Computed values

r2SCAN predicts that Ca3Mg2Pd3 (#193) has a minimum calcium–palladium bond distance d_min of 2.77 Å and a shortest Mg–Mg bond length of 2.92 Å.
r2SCAN predicts that Ca4ZnGa3 (#25) has a mean atomic volume of 25.8 A^3/atom.